At the r2SCAN+rVV10 level, body-centered cubic sodium(100) on an ε-Cu15Si4(100) substrate shows an interface separation energy of 1.31 J m-2, a shortest interatomic distance across the interface of 2.70 Å and a work function of the film minus that of the substrate of -2.03 eV. According to r2SCAN+rVV10, hexagonal vanadium diboride (10-11) on a B2 thorium monotelluride (110) substrate has an interface separation energy of 2.37 J m-2, a shortest interatomic distance across the interface of 2.50 Å and a work function of the film minus that of the substrate of 2.11 eV. According to r2SCAN with HSE06 band edges, the interface between yttrium and SiGe(110) has an electron Schottky barrier of 0.508 eV and a hole Schottky barrier of 0.527 eV. According to HSE06 + SOC, Zn0.5Cd0.5Se/Cd0.625Mg0.375S0.5625Se0.4375 on Zn0.75Cd0.25Se(001) has an Ec(second layer) - Ec(first layer) of 0.118 eV, an Ev(first layer) - Ev(second layer) of 0.555 eV, a calculated bandgap of the first layer of 1.73 eV and a calculated bandgap of the second layer of 2.40 eV. At the r2SCAN+rVV10 level, R3m BaTiO3(11-20) on Pmmm KAuO2(010) shows an interface separation energy of 0.375 J m-2, a shortest interatomic distance across the interface of 2.50 Å and an interface dipole barrier of 2.15 eV. At the r2SCAN+rVV10 level, P63/mcm Hf5Al3N(10-10) on Fd-3m LaRh2(100) shows an interface separation energy of 3.76 J m-2, a shortest interatomic distance across the interface of 2.39 Å and a work function of the film minus that of the substrate of 0.689 eV. At the HSE06 + SOC level, the SiGe (87.5% Ge)/GeSn (6.25% Sn) heterojunction, pseudomorphic on Ge(001) shows an Ec(second layer) - Ec(first layer) of -0.0593 eV, an Ev(first layer) - Ev(second layer) of -0.207 eV, a calculated bandgap of the first layer of 0.811 eV and a calculated bandgap of the second layer of 0.546 eV. At the HSE06 + SOC level, AlAs0.875Sb0.125/GaAs0.4375Sb0.5625 on InP(001) shows an Ec(second layer) - Ec(first layer) of -0.106 eV, an Ev(first layer) - Ev(second layer) of -0.738 eV, a calculated bandgap of the first layer of 1.54 eV and a calculated bandgap of the second layer of 0.693 eV. At the r2SCAN+rVV10 with HSE06 band edges level, monoclinic yttrium oxyorthogermanate (10-1)/monoclinic gallium oxide (100) shows an Ev(film) - Ev(substrate) of 0.122 eV and an Ec(film) - Ec(substrate) of 1.82 eV. At the r2SCAN+rVV10 level, tetragonal pentamolybdenum trisilicide (110) on a monoclinic PrCuS2(001) substrate (remark: this method failed a lab check: work of separation) shows an interface separation energy of 1.96 J m-2. At the r2SCAN+rVV10 level, rhombohedral Ti8C5(0001) on a hexagonal chromium aluminum carbide (0001) substrate shows an interface separation energy of 5.85 J m-2, a shortest interatomic distance across the interface of 1.89 Å and a work function of the film minus that of the substrate of 0.589 eV. According to r2SCAN+rVV10 with HSE06 band edges, P3121 BaZnO2(01-12) on I-42d CuGaSe2(101) has an Ev(film) - Ev(substrate) of -2.12 eV and an Ec(film) - Ec(substrate) of 0.495 eV.